Computed values

Mo5 N8 Ta2 W1 (P3m1, no. 156); vdW-DF3-opt2; electronic DOS in a window of about ±0.4 eV centered on the Fermi energy 0.365 states/eV per atom
L12 PtNi3; r2SCAN; electronic DOS in a window of about ±0.4 eV centered on the Fermi energy 1.146 states/eV per atom; spin polarization P close to the Fermi level -70.71 %; largest local magnetic moment (spin contribution) 0.839 μ_B